Crystal, System, Functional, Remark, Result
"initially bare Cu2O(111), after adsorbing 7.3 HCl per nm²", 1.24 nm² cell, r2SCAN+rVV10, "a rebuilt layer, which a real surface needn't reach", "initial mean Bader charge on lifted surface O with 3 bonds to added H -1.08 e; average Bader atomic charge after the modification, for lifted surface O bonded to 3 of the added H -1.21 e"
the aqueous cleavage of the Si-N bond of Si(NH2)(OH)2-N(SiH3)2 (a cluster model of silicon nitride) by H2PO4⁻, "3 further explicit waters, etchant at 1 mol/L, associative path", r2SCAN-D4/SMD//B3LYP-D4, "this method missed its lab check; the change with temperature is unreliable; probably overstates the barrier, as another protonated group would leave first; ωB97M-V's Si-N barriers are far below those from measured etch rates", log10 of the Eyring rate constant per bond (s⁻¹) at 80 °C and 1 M etchant 7.7; log10 of the Eyring rate constant per bond (s⁻¹) at 160 °C and 1 M etchant 7.6
amorphous In-Zn mixed oxide with a molar In-to-Zn ratio of 1:5, "O atom (bonded to 4 Zn; 3.99 Å from the defect) at an O vacancy (charge 0; the missing O was bonded to 1 In and 3 Zn; nearest metals Zn at 1.7 Å, In at 1.8 Å, Zn at 2.1 Å, Zn at 2.2 Å and Zn at 3.2 Å)", DFT-r2SCAN, not checked against measurements; a learned potential made the glass; includes a lasting rearrangement of the glass; with the core hole its sign may differ, "initial-state O 1s binding energy relative to the average for oxygen in the defect-free film 0.17 eV; O 1s binding energy shift without final-state effects, relative to the same atom in the absence of the defect 0.00 eV"
amorphous InGaZnO_x (In/Ga/Zn molar ratio 3/2/1), "Ga atom (bonded to 5 O at 1.84 to 2.00 Å), pristine structure from quench run 6", HSE06 on r2SCAN geometries, such values missed their lab check; a learned potential made the glass, ⁷¹Ga quadrupole coupling C_Q (eQV_zz/h) -16.2 MHz